Computed values

NH₂/NH-terminated β-Si₃N₄(0001) (6.0 NH₂ nm⁻², 6.0 NH nm⁻²), band of the bend of NH bonded to two Si (mixed with the wag of NH2 bonded to Si; the lower in wavenumber of 2 such; one mode per cell) at the reacting site after the step N-H* + MoCl5 → N-MoCl4* + HCl, 1.5 nm² cell
functional: rev-vdW-DF2
remark: such values missed their lab check in r2SCAN+rVV10; the product may have lower forms; less sure, as it couples to atoms that were held
harmonic wavenumber: 701 cm-1

aqueous Si(OH)₃-CH₂SiH₃ + HF₂⁻ reaction (Si-C bond broken, SiC or SiCO cluster model), 2 further explicit waters, etchant at 1 mol/L, associative path
functional: ωB97M-V/SMD//B3LYP-D4
remark: this method missed its lab check
gas-phase electronic part of the Gibbs energy barrier at 25 °C: -7.7 kJ/mol
continuum solvation part of the Gibbs energy barrier at 25 °C: 102.2 kJ/mol
zero-point part of the Gibbs energy barrier at 25 °C: 5.4 kJ/mol
thermal enthalpy part of the Gibbs energy barrier at 25 °C: 0.1 kJ/mol
entropic (-TΔS) part of the Gibbs energy barrier at 25 °C: 48.0 kJ/mol

AlSb, indium incorporated on the aluminum sublattice, neutral, 1e20 defects/cm³
functional: r2SCAN + T-matrix and Boltzmann transport
remark: this method missed its lab check
lattice thermal conductivity at 300 K (free paths limited by boundaries to 20 nm): 5.10 W/(m K)
lattice thermal conductivity at 300 K (free paths limited by boundaries to 100 nm): 11.4 W/(m K)
lattice thermal conductivity at 300 K (free paths limited by boundaries to 1000 nm): 21.3 W/(m K)

gaseous GeCl2(OH2), name: aquadichlorogermanium
functional: ωB97M-V without VV10//ωB97X-D3(BJ)
dipole moment: 2.60 D

gaseous InF2Cl, name: chlorodifluoroindium
functional: ωB97X-D3(BJ)
harmonic wavenumber (mode 1 of 6 in ascending order): 100 cm-1
harmonic wavenumber (mode 2 of 6 in ascending order): 132 cm-1
harmonic wavenumber (mode 3 of 6 in ascending order): 134 cm-1
harmonic wavenumber (mode 4 of 6 in ascending order): 404 cm-1
harmonic wavenumber (mode 5 of 6 in ascending order): 621 cm-1
harmonic wavenumber (mode 6 of 6 in ascending order): 631 cm-1

bare W(110) surface, reaction HfCp(NMe2)3 → C11H22HfN3* + H* (by C-H scission; HfCp(NMe2)3 = (cyclopentadienyl)tris(dimethylamido)hafnium) at a full inhibitor layer of aniline (bound by aniline → C6H6N* + ½ H2; 2.0 per nm²), 1.48 nm² cell, gas at 10 Pa
functional: transition-state theory on rev-vdW-DF2//r2SCAN+rVV10
remark: not checked against measurements; with estimated vibrations
log10 of the reverse rate constant in s⁻¹ (250 °C): 6.4
log10 of the reaction probability per collision (250 °C): -7.5

C at the (11-23)[1-100] symmetric tilt grain boundary in hcp Ru, one solute atom per 0.83 nm²
functional: DFT-r2SCAN
remark: not checked against measurements; the host has moments that may be an artifact
free-surface segregation energy from an interstitial site in bulk Ru (negative if bound) (solute at its most stable site on either fracture surface): -1.87 eV

gas-phase dissociation InCl3(NMe3) → InCl2(NMe3) + Cl
functional: ωB97M-V//ωB97X-D3(BJ)
remark: not checked against measurements
bond dissociation energy at 0 K: 4.12 eV

gaseous Zn2(C8H18NO)2(Et)2 in the saturated vapor over solid Zn2(C8H18NO)2(Et)2 (C8H18NO has SMILES CC(CC(C)(C)[O-])N(C)C), molecular crystal, space group P-1, 1 formula unit per primitive cell
functional: r2SCAN+rVV10//rev-vdW-DF2
remark: the same calculation in rev-vdW-DF2 missed its lab check on differences between like compounds; melting and decomposition are ignored
mole fraction (at the temperature where the vapor pressure is 1 Torr): 1

Hf₀.₅Zr₀.₅O₂:Ca (3.12 cat%) in the monoclinic P21/c phase with compensating V_O on 1.56% of sites, clamped to the polar phase's (001) plane at -1% biaxial strain, in its own lowest orientation, one quasi-random Zr16Hf15CaO63 cell
functional: DFT (LDA)
remark: not checked against measurements
energy relative to the polar Pca21 film: -26.2 meV per formula unit

gaseous GeHBr3⁻, doublet, anion of: tribromogermane
functional: ωB97X-D3(BJ)
largest Br-Ge-H angle: 100 degrees

pristine Rh(111), C atom (in C8H10O2Ru; bonded to 3 H and C; one of 2 alike) of the adsorbed product of the step Ru(dmbd)(CO)3 → Ru(dmbd)(CO)2* + CO* (dmbd = 2,3-dimethylbutadiene), coverage 1.01 per nm²
functional: r2SCAN ΔSCF on r2SCAN+rVV10 geometries
remark: not checked against measurements; the product may have lower forms
initial-state part of the C 1s shift (relative to C bonded to 3 H and C in gaseous Ru(dmbd)(CO)3, after adding the adsorbate-free surface's work function): 0.07 eV

Rh + Bi system (two neutral atoms in free space), lowest electronic state found, head-on collision, by centre-of-mass energy
functional: scalar-relativistic CCSD(T)
remark: not checked against measurements; lacks spin-orbit coupling, which matters here
distance of closest approach (at 1 eV): 1.965 Å
distance of closest approach (at 3 eV): 1.888 Å
distance of closest approach (at 10 eV): 1.734 Å
distance of closest approach (at 30 eV): 1.535 Å
distance of closest approach (at 100 eV): 1.271 Å

hydroxylated m-ZrO₂(1̄11) with 4.5 bridging OH/nm², reaction O-H* + Ru(EtCp)2 → O-Ru(EtCp)* + EtCpH (Ru(EtCp)2 = bis(ethylcyclopentadienyl)ruthenium) at a full inhibitor layer of butanal (bound by butanal + H* → C4H9O*; 3.0 per nm²), less one molecule per cell,, 1.33 nm² cell, gas at 10 Pa
functional: transition-state theory on r2SCAN+rVV10
remark: not checked against measurements; an unconfirmed saddle; the separated products may be too high; with estimated vibrations
log10 of the net rate per site in s⁻¹, ignoring competing reactions (150 °C): -18.2
log10 of the net rate per site in s⁻¹, ignoring competing reactions (250 °C): -15.1
log10 of the net rate per site in s⁻¹, ignoring competing reactions (350 °C): -13.0

the gas-phase dissociative ionization e⁻ + CHF3 → CF3⁺ + H + 2 e⁻
functional: CCSD(T)//ωB97X-D3(BJ)
thermochemical threshold energy at 0 K: 13.58 eV

Cl + La system (two neutral atoms in free space), lowest electronic state found
functional: scalar-relativistic r2SCAN
highest occupied orbital energy (1.2 Å apart): -2.47 eV
highest occupied orbital energy (1.3 Å apart): -2.38 eV
highest occupied orbital energy (1.4 Å apart): -2.65 eV
highest occupied orbital energy (1.5 Å apart): -2.71 eV
highest occupied orbital energy (1.6 Å apart): -2.51 eV
highest occupied orbital energy (1.8 Å apart): -3.21 eV

beta-Ga2O3 in C2/m, Zn on Ga's site, tetrahedral Ga site, charge -1, no free-carrier scattering, 1e20 defects/cm³
functional: PBEsol (partly with r2SCAN force constants) + T-matrix and Boltzmann transport
remark: the same calculation in r2SCAN missed its lab check on dopants that give free carriers; the defect's scattering is probably a little low
mean phonon-defect scattering rate from the force-constant change alone (1.5 THz): 0.51 ns⁻¹
mean phonon-defect scattering rate from the force-constant change alone (2 THz): 2.4 ns⁻¹
mean phonon-defect scattering rate from the force-constant change alone (3 THz): 14 ns⁻¹
mean phonon-defect scattering rate from the force-constant change alone (4 THz): 26 ns⁻¹
mean phonon-defect scattering rate from the force-constant change alone (6 THz): 42 ns⁻¹

reaction AlH2(dmap)* → AlH2* + dmap* on Al-terminated θ-CuAl2(001), dmap: 1-dimethylamino-2-propoxide
functional: r2SCAN+rVV10//rev-vdW-DF2
remark: this method puts whole depositions too far uphill
reaction energy (each species adsorbed separately): 0.22 eV

amorphous Al₂O₃ film surface with an areal OH density of 7.2/nm², reaction O-H* + Si(nPr)Cl3 → O-Si(nPr)Cl2* + HCl (Si(nPr)Cl3 = trichloro(propyl)silane), 1.11 nm² cell, gas at 10 Pa
functional: transition-state theory on HSE06-D3(BJ)//r2SCAN+rVV10
remark: r2SCAN+rVV10 missed its lab check on sticking probabilities; includes a surface proton's move; one patch of a glass that a learned potential made; other bonds change too; the slab has a lower form
log10 of the net rate per site in s⁻¹, ignoring competing reactions (150 °C): 4.3
log10 of the net rate per site in s⁻¹, ignoring competing reactions (250 °C): 4.2
log10 of the net rate per site in s⁻¹, ignoring competing reactions (350 °C): 4.1
log10 of the net rate per site in s⁻¹, ignoring competing reactions (450 °C): 3.6

indium gallium oxide (amorphous, 1 In per 5 Ga), O atom (bonded to 1 In and 3 Ga; 3.26 Å from the defect) at an O vacancy (charge +2; the missing O was bonded to 3 Ga; nearest metals Ga at 2.0 Å, Ga at 2.2 Å, Ga at 2.3 Å, Ga at 3.2 Å and Ga at 3.9 Å)
functional: LAK on r2SCAN geometries
remark: such values missed their lab check; a learned potential made the glass
quadrupole coupling C_Q of ¹⁷O: -1.44 MHz

amorphous oxide with a metal composition of In:Ga:Zn = 1:3:6, H atom (neighbours Ga at 1.55 Å (which has 3 O); nearest O at 2.50 and 2.67 Å) at an O vacancy holding one H (charge +1; as H on metal; the missing O was bonded to 2 Ga and 1 Zn; nearest metals Ga at 1.8 Å, Zn at 2.3 Å, Ga at 2.3 Å, Zn at 3.1 Å and Ga at 3.1 Å)
functional: HSE06 on r2SCAN geometries
remark: such values missed their lab check, which had only other elements; a learned potential made the glass
quadrupole coupling C_Q of ²H: 0.089 MHz
field-gradient asymmetry η: 0.04

polar Pca2₁ ZrO₂ with cation-site fractions of 3.12% Mg and 6.25% Ta, stress-free, one quasi-random Zr29Ta2MgO64 cell, single domain, axis 1 the long one and 3 along the polarization as counted from fluorite
functional: DFT-PBEsol
remark: not checked against measurements
elastic constant C44: 80 GPa
elastic constant C55: 81 GPa
elastic constant C66: 117 GPa

α-quartz SiO2 in P3221, Mg on Si's site next to Mg on Si's site, charge 0, atom: Mg with 4 O at 1.88 to 2.16 Å, part of the defect
functional: DFT-r2SCAN
Bader charge of Mg (ground state): 1.69 e

Ti(CH₃)₂* → Ti(CH₃)* + CH₃* on Al-terminated Al₃Ti(110)
functional: harmonic transition-state theory on r2SCAN+rVV10//rev-vdW-DF2
remark: the same calculation in rev-vdW-DF2 missed its lab check on barriers
log10 of the forward rate constant in s⁻¹ (200 °C): 3.2
log10 of the forward rate constant in s⁻¹ (300 °C): 5.0
log10 of the forward rate constant in s⁻¹ (400 °C): 6.2
log10 of the backward rate constant in s⁻¹ (300 °C, per site at unit coverages): 9.4